Calculated properties

## α-AlF3(01-12) (CN = 5 site), reaction Al(Me2amd)* + 2 F* → Al vacancy + AlF2(Me2amd)(g) (Me2amd = N,N'-dimethylacetamidinate) at a top Al atom (originally bonded to 5 F), cell area 1.92 nm²
HSE06-D3(BJ)//r2SCAN+rVV10 results
remark: not checked against measurements
energy cost of releasing the etch product from the surface into the gas phase: 5.71 eV

## bare wurtzite ZnO(10-10), reaction ZnCl2(PEt3)2* + 2 H* (on O) → Zn vacancy holding 2 H + ZnCl2(PEt3)2(g) at a top Zn atom (originally bonded to 3 O), 1.34 nm² cell
rev-vdW-DF2//r2SCAN+rVV10 results
remark: not checked against measurements
energy cost of releasing the etch product from the surface into the gas phase: 3.11 eV

## chlorinated m-HfO2(-111), Cl areal density 9.2 × 10¹⁴ cm⁻², reaction HfBr* + 3 Cl* → Hf vacancy + HfCl3Br(g) at a top Hf atom (originally bonded to 4 O and 3 Cl), cell area 1.31 nm²
ωB97M-V//r2SCAN+rVV10 results
remark: not checked against measurements; includes the strain of a crowded layer; may include a rearrangement of the surface
energy cost of releasing the etch product from the surface into the gas phase: 1.75 eV

## amorphous Al2O3 with 7.2 F per nm², reaction Al(NMe2)3* → Al vacancy + Al(NMe2)3(g) at a top Al atom (originally bonded to 2 O and 2 F), 1.11 nm² cell
rev-vdW-DF2//r2SCAN+rVV10 results
remark: not checked against measurements; a state may be metastable; one patch of a glass that a learned potential made; the surface is metastable, as it has a lower form
energy cost of releasing the etch product from the surface into the gas phase: 2.70 eV

## HfF4 in the amorphous phase, reaction Hf(CH3)* + 3 F* → Hf vacancy + HfF3(CH3)(g) at a top Hf atom (originally bonded to 6 F), cell area 1.39 nm²
ωB97M-V//r2SCAN+rVV10 results
remark: not checked against measurements; one site of one small amorphous model
energy cost of releasing the etch product from the surface into the gas phase: 2.99 eV

## fluorinated β-Ga2O3(010) with 11.6×10¹⁴ F/cm², reaction Ga(acnac)* + 2 F* → Ga vacancy + GaF2(acnac)(g) (acnac = 4-iminopent-2-en-2-olate) at a top Ga atom (originally bonded to 3 F and 2 O), cell area 1.37 nm²
RPBE//r2SCAN+rVV10 results
remark: not checked against measurements; the surface is metastable, as it has a lower form
energy cost of releasing the etch product from the surface into the gas phase: 1.72 eV